Zr4Co4Sb3As in P-43m by PBE (remark: without LO-TO splitting) => highest Γ-point phonon frequency 256 cm^-1
WTiSSe3 in P3m1, -4.5% biaxial strain in (0001), no Poisson relaxation by PBE+D3(BJ) => density of electronic states g(E) within roughly 0.2 eV on either side of the Fermi level 0.308 states/eV per atom, E(ε) − E(0) 53.21 meV atom⁻¹, average in-plane stress (tensile positive) -9.931 GPa
Ti-Ru-Ir-Al compound TiRuIrAl in P4mm, +2.4% (110) biaxial strain by r2SCAN (remark: without LO-TO splitting) => highest Γ-point phonon frequency 387 cm^-1
niobium vanadium manganese carbide (Nb2V2MnC3) in P63/mmc by PBE => magnetic moment 0.4 μ_B/atom
iron bismuth bromide (FeBiBr) in Pmn21, with the lattice vectors of FeBiI by PBEsol => mean nearest-neighbor separation 2.599 Å, Br-site bond length averaged over the 3 nearest neighbours 2.579 Å
Ca-Be-Ti-Pb compound CaBeTiPb2 in P4/nmm by PET-OMat-S (machine-learned potential) => formation energy 0.0 eV/atom
AgFeGe2O6 in C222 by PBE+U => V/N 17 Å³ per atom
CdZrCSe in P3m1, under uniaxial strain of -2% in the [0001] direction by LDA => V/N 21 Å³ per atom
titanium tin telluride (TiSnTe4) in P-3m1 by PBE+D3(BJ) => volumetric mass density 6.710 g/cm³, mean nearest-neighbor separation 2.864 Å, a-axis length 3.890 Å, cell parameter along the c axis 25.57 Å, Ti-site bond length averaged over the 6 nearest neighbours 2.784 Å
HfCrC2 in P4/mmm by MACE-MPA-0 (machine-learned potential) (remark: not the ground state) => GH 153.8 GPa, VRH Young's modulus 372.7 GPa, second-order elastic constant C11 404.9 GPa, second-order elastic constant C12 159.9 GPa, second-order elastic constant C13 78.13 GPa, second-order elastic constant C33 497.9 GPa
HfSi5C6 in P3m1 by r2SCAN => hole conductivity effective mass (directional harmonic mean) 0.747 mₑ
VReSe4, sheet, on the lattice of VReS4 by PBE => ionization potential 5.0 eV
Mn-Os-Pt-Ga compound MnOsPtGa in R3m by PET-OMat-S (machine-learned potential) => K0 203 GPa
CaPb3 in Pm-3m by PBEsol (remark: doubtful) => intraband plasma frequency ωp (isotropic average) 4.637 eV
Ruddlesden-Popper Ba2ZrO4 in I4/mmm by PBEsol => computed bandgap energy 3.0 eV
ordered InSe0.5S0.5 in R3m by PBEsol+D3(BJ) => hole conductivity effective mass (directional harmonic mean) 0.153 mₑ